Calculated properties

We ran PBEsol on a 5-atom Mn cluster on Ti(0001) (lowest form found, unreacted with the surface) (remark: the same calculation in r2SCAN+rVV10 missed its lab check; includes a change of the slab's own moment; a larger cell may hold a lower, longer shape; the program warned about an electronic state; the slab's magnetism may be an artefact) and found that its average adatom–adatom binding energy per atom of the cluster, isolated-adatom reference (positive = attractive) is 0.32 eV.